Computed values

formula	symmetry	functional	remark	electron band mass [mₑ]
NaICl$_2$	C2/c	DFT-r2SCAN	-	0.94
KTlSSe	I2$_1$2$_1$2$_1$	TASK	-	0.62
Sc2InAl2N5	C2/m	DFT-HSE06	-	0.53
Fr$_2$AsOCl$_5$	I4mm	r2SCAN+D3(BJ)	-	0.86
BeCdPb$_2$P$_4$	I-4	TASK	-	0.20
In$_2$TaNbO$_8$	P2	N12	-	1.26
MgHgCdS$_3$	Imm2	PBEsol+D3	-	0.12
InB$_3$N$_3$P	R3m	DFT (LDA)	doubtful	0.49